* Ag2AsOF5 (space group No. 44), ε_biax = +1% in the (001) plane: DD-RSH-CAM optical reflectivity at a wavelength of 589 nm 2.861 %, refractive index n (λ = 589 nm) 1.407, extinction coefficient k at 589 nm 0.000, refractive index n (λ = 193 nm) 1.506, extinction coefficient k at 193 nm 0.002
* CoHfC2 (space group No. 129): SOGGA optical reflectivity at a wavelength of 589 nm 50.14 %, refractive index n (λ = 589 nm) 3.416, extinction coefficient k at 589 nm 2.811, refractive index n (λ = 193 nm) 1.902, extinction coefficient k at 193 nm 2.235
* Co2BaCl6 (space group No. 162): r2SCAN meta-GGA optical reflectivity at a wavelength of 589 nm 11.17 %, refractive index n (λ = 589 nm) 2.002, extinction coefficient k at 589 nm 0.052, refractive index n (λ = 193 nm) 2.136, extinction coefficient k at 193 nm 0.307
* HfZrPt2Pd4 (space group P4/mmm): DFT (PBEsol) optical reflectivity at a wavelength of 589 nm 61.65 %, refractive index n (λ = 589 nm) 5.756, extinction coefficient k at 589 nm 3.793, refractive index n (λ = 193 nm) 1.099, extinction coefficient k at 193 nm 2.042
* Fe6GaGe (space group P-6m2): r2SCAN meta-GGA optical reflectivity at a wavelength of 589 nm 56.72 %, refractive index n (λ = 193 nm) 2.010
* Mo2TaSi2C5 (space group No. 156): r2SCAN meta-GGA optical reflectivity at a wavelength of 589 nm 42.95 %, refractive index n (λ = 589 nm) 2.957, refractive index n (λ = 193 nm) 2.011, extinction coefficient k at 193 nm 1.761
* In5RhHf (space group No. 123): r2SCAN-L optical reflectivity at a wavelength of 589 nm 55.22 %, refractive index n (λ = 589 nm) 3.261, extinction coefficient k at 589 nm 3.313, refractive index n (λ = 193 nm) 0.740, extinction coefficient k at 193 nm 2.314
* SnIn2ZnSb4 (space group No. 42): DFT (PBEsol) optical reflectivity at a wavelength of 589 nm 40.92 %, refractive index n (λ = 589 nm) 3.780, extinction coefficient k at 589 nm 1.657, refractive index n (λ = 193 nm) 0.736, extinction coefficient k at 193 nm 2.018
* Al4Ru6SiGe (space group No. 12), +1% uniaxial deformation along [100], cell otherwise fixed: DFT (PBEsol) optical reflectivity at a wavelength of 589 nm 33.18 %, refractive index n (λ = 589 nm) 2.825, extinction coefficient k at 589 nm 1.510, refractive index n (λ = 193 nm) 2.841, extinction coefficient k at 193 nm 1.650
* VNi2Si (space group P21/m), at 20 GPa: r2SCAN meta-GGA optical reflectivity at a wavelength of 589 nm 57.00 %, refractive index n (λ = 589 nm) 3.673, extinction coefficient k at 589 nm 3.512, refractive index n (λ = 193 nm) 1.843, extinction coefficient k at 193 nm 1.995
* Au3InSb2 (space group Cmcm), +2% uniaxial strain along [100], other dimensions held: N12 optical reflectivity at a wavelength of 589 nm 77.51 %, refractive index n (λ = 589 nm) 1.776, extinction coefficient k at 589 nm 4.887, refractive index n (λ = 193 nm) 0.873, extinction coefficient k at 193 nm 1.776
* InB2 (space group No. 191): MGGAC optical reflectivity at a wavelength of 589 nm 94.84 %, extinction coefficient k at 589 nm 5.483, refractive index n (λ = 193 nm) 2.301, extinction coefficient k at 193 nm 0.944
* tantalum diarsenide (TaAs2) (space group No. 12): DFT (PBEsol) optical reflectivity at a wavelength of 589 nm 48.98 %, refractive index n (λ = 589 nm) 4.839, extinction coefficient k at 589 nm 1.961, refractive index n (λ = 193 nm) 1.715, extinction coefficient k at 193 nm 2.714
* Al5W2Nb (space group No. 123): r2SCAN meta-GGA optical reflectivity at a wavelength of 589 nm 54.68 %, refractive index n (λ = 589 nm) 4.321, extinction coefficient k at 589 nm 3.135, refractive index n (λ = 193 nm) 2.185, extinction coefficient k at 193 nm 2.422
* α-PbO2-type tin dioxide, -4.5% biaxial strain parallel to (100), zero out-of-plane strain: HSE06+BSE optical reflectivity at a wavelength of 589 nm 11.09 %, refractive index n (λ = 589 nm) 1.998; vs measured: unstrained SnO2 (tetragonal, P42/mnm): refractive index = 1.996 (at 589 nm)
* Au (space group Fm-3m), -1.5% biaxial strain in the (111) plane: MVS optical reflectivity at a wavelength of 589 nm 92.80 %, refractive index n (λ = 589 nm) 0.215, extinction coefficient k at 589 nm 3.234, refractive index n (λ = 193 nm) 1.351, extinction coefficient k at 193 nm 1.212; vs measured: unstrained Au (Fm-3m): refractive index = 0.18 (at 589 nm, 300 K)
* Ni4CoY2Si3 (space group No. 115), +2% uniaxial deformation along [100], cell otherwise fixed: DFT (PBEsol) optical reflectivity at a wavelength of 589 nm 54.68 %, refractive index n (λ = 589 nm) 2.355, extinction coefficient k at 589 nm 3.087, refractive index n (λ = 193 nm) 1.868, extinction coefficient k at 193 nm 1.998
* Al4NiCoRh2 (space group No. 123): DFT (PBEsol) optical reflectivity at a wavelength of 589 nm 47.48 %, refractive index n (λ = 589 nm) 2.658, extinction coefficient k at 589 nm 2.619, refractive index n (λ = 193 nm) 2.209, extinction coefficient k at 193 nm 1.958
* NiMg2Sr (space group No. 63): r2SCAN meta-GGA optical reflectivity at a wavelength of 589 nm 61.87 %, refractive index n (λ = 589 nm) 1.925, extinction coefficient k at 589 nm 3.412, refractive index n (λ = 193 nm) 0.796, extinction coefficient k at 193 nm 1.186
* CoFe3N4 (space group No. 215): r2SCAN meta-GGA optical reflectivity at a wavelength of 589 nm 67.07 %, refractive index n (λ = 193 nm) 1.151
* Sn6S2PoTe3 (space group No. 12), uniaxial strain ∥ [010]: +1.5%: DFT (PBEsol) optical reflectivity at a wavelength of 589 nm 72.36 %, refractive index n (λ = 589 nm) 3.554, extinction coefficient k at 589 nm 5.540, refractive index n (λ = 193 nm) 1.268, extinction coefficient k at 193 nm 1.940
* Pb2SnO4 (space group I4/mmm), at 3 GPa: DFT (PBEsol) optical reflectivity at a wavelength of 589 nm 27.23 %, refractive index n (λ = 589 nm) 3.179, extinction coefficient k at 589 nm 0.087, refractive index n (λ = 193 nm) 1.980, extinction coefficient k at 193 nm 1.907; vs measured: Pb2SnO4 (lead-tin yellow type I, P42/mbc) at ambient pressure: refractive index = 2.29 (at 589 nm)
* Pt3Pd2Cu (space group P-3m1), at 3 GPa: DFT (PBEsol) optical reflectivity at a wavelength of 589 nm 73.47 %, refractive index n (λ = 589 nm) 1.950, extinction coefficient k at 589 nm 4.550, refractive index n (λ = 193 nm) 1.346, extinction coefficient k at 193 nm 1.445
* Ru6Zr2C (space group No. 225): r2SCAN meta-GGA optical reflectivity at a wavelength of 589 nm 49.64 %, refractive index n (λ = 193 nm) 1.439, extinction coefficient k at 193 nm 2.781